DFT results

Within Stillinger-Weber (force field), HgZnS2 in P3m1 is found to have a second-order elastic constant C44 of 22.92 GPa, a Poisson's ratio (Voigt–Reuss–Hill average) of 0.354, a longitudinal wave speed cL in a polycrystal of 4.498 km/s, a S-wave velocity of the polycrystalline material of 2.139 km/s and a Debye temperature derived from elastic moduli of 254.5 K.
Within PBE+D3(BJ), TiSn3S3Se5 in P3m1 ((0001) in-plane biaxial strain of +1%, no out-of-plane cell relaxation) (remark: doubtful: the gap is so narrow that the bands may be inverted) is found to have a harmonic mean of the directional hole effective masses of 0.852 m_0.
Within r2SCAN, HfNb3C2N2 in P-6m2 is found to have a second-order elastic constant C33 of 634.0 GPa and a second-order elastic constant C44 of 92.23 GPa.
KYSn2O6 in I-42m was studied in PBEsol, where its formation energy equals -2.2 eV atom⁻¹.
Hf2ZrTiN4 in Cm (-1.6% biaxial strain in the (001) plane) was studied in PBE, where its lattice constant a equals 10.36 angstrom, its b-axis length equals 3.130 angstrom, its c-axis length equals 5.583 angstrom, its crystallographic density Dx equals 10.29 g cm⁻³, its average distance from each atom to its closest neighbor equals 2.203 angstrom and its shortest bond length from Zr to its first coordination sphere equals 2.234 angstrom.
Within SevenNet-l3i5 (machine-learned potential), Ni3Pd in Pmmn is found to have a min. optical phonon freq. at Γ (imag. as negative) of 91.61 cm⁻¹.
Al4Bi2AsSb in P-42m was studied in PBEsol, where its second-order elastic constant C13 equals 38.84 GPa, its second-order elastic constant C33 equals 77.12 GPa, its second-order elastic constant C44 equals 34.75 GPa, its Poisson's ratio (Voigt–Reuss–Hill average) equals 0.275, its longitudinal wave speed cL in a polycrystal equals 4.114 km/s and its S-wave velocity of the polycrystalline material equals 2.293 km/s.
InAu2As2P in P3m1 was studied in HSE03, where its computed bandgap energy equals 0.0 eV.